Computed values

Within r²SCAN+U, triclinic FeGeF$_6$ (P$\bar{1}$) (at 300 K) is found to have a third-order anharmonic force in classically sampled thermal configurations as a percent of the harmonic force of 17, a percent 4-phonon contribution to τ⁻¹ of heat-carrying phonons of 15 and an off-diagonal contribution to lattice thermal conductivity in percent of 8.
monoclinic GaAlSe$_3$ (Cc) (at 300 K) was studied in r²SCAN+rVV10, where its third-order anharmonic force in classically sampled thermal configurations as a percent of the harmonic force equals 17, its percent 4-phonon contribution to τ⁻¹ of heat-carrying phonons equals 8 and its off-diagonal contribution to lattice thermal conductivity in percent equals 1.
Within r²SCAN+rVV10, orthorhombic InAlSe$_3$ (Cmc2$_1$) (at 600 K) is found to have a third-order anharmonic force in classically sampled thermal configurations as a percent of the harmonic force of 26, a percent 4-phonon contribution to τ⁻¹ of heat-carrying phonons of 12 and an off-diagonal contribution to lattice thermal conductivity in percent of 10.
Within DFT (r2SCAN), SrZnZr2N4 (Cmcm) (at 300 K) is found to have a third-order anharmonic force in classically sampled thermal configurations as a percent of the harmonic force of 13, a percent 4-phonon contribution to τ⁻¹ of heat-carrying phonons of 20 and an off-diagonal contribution to lattice thermal conductivity in percent of 15.
Within DFT (r2SCAN), 4H-ZnS (at 600 K) is found to have a third-order anharmonic force in classically sampled thermal configurations as a percent of the harmonic force of 29, a percent 4-phonon contribution to τ⁻¹ of heat-carrying phonons of 30 and an off-diagonal contribution to lattice thermal conductivity in percent of 2.
Within r²SCAN+rVV10, orthorhombic Sr$_3$AlP$_3$ (Cmce) (at 600 K) is found to have a third-order anharmonic force in classically sampled thermal configurations as a percent of the harmonic force of 26, a percent 4-phonon contribution to τ⁻¹ of heat-carrying phonons of 10 and an off-diagonal contribution to lattice thermal conductivity in percent of 20.
Within r²SCAN+U, monoclinic VP$_2$O$_7$ (P2$_1$) (at 600 K) is found to have a third-order anharmonic force in classically sampled thermal configurations as a percent of the harmonic force of 19, a percent 4-phonon contribution to τ⁻¹ of heat-carrying phonons of 32 and an off-diagonal contribution to lattice thermal conductivity in percent of 37.
tetragonal ScRuSbO$_6$ (P4$_2$nm) (at 300 K) was studied in DFT (r2SCAN), where its third-order anharmonic force in classically sampled thermal configurations as a percent of the harmonic force equals 14, its percent 4-phonon contribution to τ⁻¹ of heat-carrying phonons equals 3 and its off-diagonal contribution to lattice thermal conductivity in percent equals 2.
tetragonal Sr$_{11}$Ir$_4$O$_{24}$ (I4$_1$/a) (at 300 K) was studied in DFT (r2SCAN), where its third-order anharmonic force in classically sampled thermal configurations as a percent of the harmonic force equals 17, its percent 4-phonon contribution to τ⁻¹ of heat-carrying phonons equals 10 and its off-diagonal contribution to lattice thermal conductivity in percent equals 46.
Within DFT (r2SCAN), baddeleyite-type NbON (P21/c) (at 600 K) is found to have a third-order anharmonic force in classically sampled thermal configurations as a percent of the harmonic force of 16, a percent 4-phonon contribution to τ⁻¹ of heat-carrying phonons of 5 and an off-diagonal contribution to lattice thermal conductivity in percent of 8.
Within DFT (r2SCAN), cubic MgSi$_{23}$ (Pm$\bar{3}$n) (at 600 K) is found to have a third-order anharmonic force in classically sampled thermal configurations as a percent of the harmonic force of 24, a percent 4-phonon contribution to τ⁻¹ of heat-carrying phonons of 21 and an off-diagonal contribution to lattice thermal conductivity in percent of 13.
Within DFT (r2SCAN), tetragonal CuAlGeS$_4$ (I$\bar{4}$) (at 600 K) is found to have a third-order anharmonic force in classically sampled thermal configurations as a percent of the harmonic force of 25, a percent 4-phonon contribution to τ⁻¹ of heat-carrying phonons of 19 and an off-diagonal contribution to lattice thermal conductivity in percent of 4.
Within DFT (r2SCAN), CaPdF6 (R-3) (at 300 K) is found to have a third-order anharmonic force in classically sampled thermal configurations as a percent of the harmonic force of 17, a percent 4-phonon contribution to τ⁻¹ of heat-carrying phonons of 32 and an off-diagonal contribution to lattice thermal conductivity in percent of 20.
Within r²SCAN+rVV10, alpha-SnO (at 300 K) (remark: Its ground state's k-mesh showed a gap that its calculated bands lack, so these runs had an insulator's smearing and k-points, and their numbers may be far off) is found to have a third-order anharmonic force in classically sampled thermal configurations as a percent of the harmonic force of 17, a percent 4-phonon contribution to τ⁻¹ of heat-carrying phonons of 6 and an off-diagonal contribution to lattice thermal conductivity in percent of 2.
triclinic CuRuF$_6$ (P$\bar{1}$) (at 600 K) was studied in DFT (r2SCAN), where its third-order anharmonic force in classically sampled thermal configurations as a percent of the harmonic force equals 26, its percent 4-phonon contribution to τ⁻¹ of heat-carrying phonons equals 23 and its off-diagonal contribution to lattice thermal conductivity in percent equals 16.
tetragonal Sr$_4$SiP$_4$ (P4$_2$/nmc) (at 300 K) was studied in r²SCAN+rVV10, where its third-order anharmonic force in classically sampled thermal configurations as a percent of the harmonic force equals 19, its percent 4-phonon contribution to τ⁻¹ of heat-carrying phonons equals 4 and its off-diagonal contribution to lattice thermal conductivity in percent equals 4.